Simulation summary

According to r2SCAN meta-GGA, In3AlP4 in P3m1 has a cell parameter a of 4.089 angstrom, a lattice parameter c of 13.47 angstrom, a density of 4.216 g/cm^3 and an average nearest-neighbour interatomic distance of 2.482 angstrom.
At the HSE06 hybrid DFT level, TiV2Si2C5 in P3m1 shows a heat of formation of -0.10 eV/atom.